DFT results

Q: What does HSE06 give for NbRuSi (P-62m)?
A: The density of states N(E) averaged over approximately EF ± 0.4 eV is 0.439 states/eV per atom.

Q: What does r2SCAN give for the (100) surface of Pd5Ag4 (I4/mmm) (12.6 Å film)?
A: The E_surf is 1.6 J m⁻².

Task: estimate the HSE06 result for the (001) face of Sr2SnS3 (C2/c) (11.9 Å film).
Answer: calculated minimum direct band gap 2.644 eV

Task: estimate the PBEsol+DMFT result for a Si-on-Al substitution in HfRhPtAl (I-4m2) (1 in 8).
Answer: max. long-lived d moment (PM state) 0.068 Bohr magnetons and largest instantaneous d-shell moment m_inst 1.192 Bohr magnetons

Task: estimate the r2SCAN result for the (110) face of NbRu3Co2Al4 (P4mm) (4.2 Å film) (remark: doubtful: the cells may be in different spin or electronic states, so their differences needn't come from the stated change).
Answer: E_surf 2.3 J m⁻²

Task: estimate the r2SCAN result for neutral Ba on the In site (site 1 of 3) in BaAg6In6 (C2/m) (26-atom cell, from the pure elements).
Answer: E_f 0.7 eV

Q: What does rSCAN give for the (010) surface of Mg2Cd2HgS5 (Cm) (8.2 Å film)?
A: The electron affinity (EA) is 4.0 eV.

Task: estimate the r2SCAN result for the (010) face of Ni4GeSi3 (Pmn2_1) (10.4 Å film).
Answer: E_surf 2.3 J m⁻²